{"formula": "trigonal ScGaAl2O6", "sg": "P-3m1", "xc": "MACE-MPA-0 (machine-learned potential)", "formation enthalpy [eV/atom]": -2.97}
{"formula": "trigonal In6P4AsSb", "sg": "P3m1", "xc": "mBEEF", "V/N [Å^3/atom]": 27.6}
{"formula": "rhombohedral Hf6CSb", "sg": "R-3", "xc": "r2SCAN meta-GGA", "V/N [Å^3/atom]": 20.0}
{"formula": "orthorhombic BaYLiSSe2", "sg": "Cmcm", "xc": "r2SCAN meta-GGA", "crystallographic density D_x [g/cm³]": 4.609, "average nearest-neighbor distance [Å]": 2.643, "unit-cell parameter a [Å]": 4.217, "unit cell dimension b [Å]": 13.89, "lattice parameter c [Å]": 10.41, "avg. NN distance at the Y site (6 neighbors) [Å]": 2.836}
{"formula": "ScCoGeC", "sg": "Pmc21", "xc": "r2SCAN+rVV10", "mean density of states in a window of roughly ±0.4 eV centred on E_F [states/eV per atom]": 0.525}
{"formula": "GaBP2", "sg": "P3m1", "case": "+0.8% biaxial strain in the (11-20) plane", "xc": "v2-sregTM", "calculated min. direct gap [eV]": 0.659}
{"formula": "trigonal Sc2TiN3", "sg": "P-3m1", "case": "using the Sc2HfN3 cell parameters", "xc": "r2SCAN meta-GGA", "average nearest-neighbor distance [Å]": 2.236, "avg. NN distance at the Ti site (6 neighbors) [Å]": 2.202}
{"formula": "monoclinic Ti2ZrMoS8", "sg": "P2/m", "case": "-2.25% [100] uniaxial strain", "xc": "TM", "mean density of states in a window of roughly ±0.4 eV centred on E_F [states/eV per atom]": 0.383, "spin polarisation of the electronic states near the Fermi level [%]": 8.66, "maximum spin magnetic moment on a single atom [μ_B]": 0.655}
{"formula": "hexagonal SnSSe", "sg": "P6_3mc", "case": "+2% (0001) biaxial strain", "xc": "PET-OMat-S+D3(BJ) (machine-learned potential)", "strain energy per atom [meV/atom]": 7.759, "mean in-plane stress σ_∥ (positive = tensile) [GPa]": 2.460}
{"formula": "monoclinic La2ScGaO6", "sg": "C2/m", "xc": "PBEsol0", "calculated min. direct gap [eV]": 6.437}
{"formula": "tetragonal Na2O", "sg": "P4_2/mnm", "xc": "DFT-LDA", "remark": "doubtful: it includes the strain energy of another functional's geometry", "formation enthalpy [eV/atom]": -1.47, "experiment": "Na2O (Fm-3m): formation enthalpy = -100.7 kcal/mol (298 K)"}
{"formula": "tetragonal Zr5WZn2", "sg": "I4/mmm", "case": "-1% (110) biaxial strain", "xc": "HSE03+SOC", "mean density of states in a window of roughly ±0.2 eV centred on E_F [states/eV per atom]": 0.967}
{"formula": "monoclinic SbNSe", "sg": "P2_1/c", "case": "+2% (001) biaxial strain", "xc": "r2SCAN+D3(BJ)", "remark": "doubtful", "conduction-band effective mass [m_0]": 0.69}
{"formula": "trigonal Sn7Ge7Si2", "sg": "P3m1", "case": "-3% (10-10) biaxial strain", "xc": "SOGGA", "V/N [Å^3/atom]": 26.0}
{"formula": "cubic LiTiRhPb", "sg": "F-43m", "xc": "revTPSS", "remark": "doubtful", "hole eff. mass (directional harmonic avg.) [m_0]": 0.991}
{"formula": "monoclinic C4H4I2HgN2", "sg": "C2/c", "xc": "r2SCAN+D3(BJ)", "V/N [Å^3/atom]": 16.8}
{"formula": "triclinic C10H8Cl2F2N2Pt", "sg": "P-1", "case": "at 0.5 gigapascals", "xc": "HSE06+D3(BJ)", "calculated band gap E_g [eV]": 3.67}
{"formula": "tetragonal PtSiGe", "sg": "P4/nmm", "xc": "TM", "mean density of states in a window of roughly ±0.4 eV centred on E_F [states/eV per atom]": 0.343}
{"formula": "C2N2Te2", "sg": "P212121", "xc": "optB88-vdW", "calculated min. direct gap [eV]": 1.962}
{"formula": "monoclinic Cu2SiSe3", "sg": "Cm", "case": "50% unlike-species pairs, Cm ordering", "xc": "DFT (PBEsol)", "remark": "doubtful: it relaxed to a cell whose proportions differ from the given one's by over 8%", "mean density of states in a window of roughly ±0.4 eV centred on E_F [states/eV per atom]": 0.298, "E − E(Imm2 ordering) [meV/atom]": 83.55}
{"formula": "rhombohedral LaPd4Al3", "sg": "R-3m", "xc": "OFR2", "mean density of states in a window of roughly ±0.2 eV centred on E_F [states/eV per atom]": 0.475}
{"formula": "tetragonal LuScCu2O2Se2", "sg": "P4mm", "case": "at 10 gigapascals", "xc": "mBJ", "calculated min. direct gap [eV]": 2.417}
{"formula": "monoclinic As3N5", "sg": "C2/c", "xc": "vdW-DF-C09", "remark": "doubtful: it includes the strain energy of another functional's geometry", "formation enthalpy [eV/atom]": 0.87}
{"formula": "tetragonal CuCdHgGaS4", "sg": "I-4", "xc": "HSE06 hybrid DFT", "calculated min. direct gap [eV]": 1.508}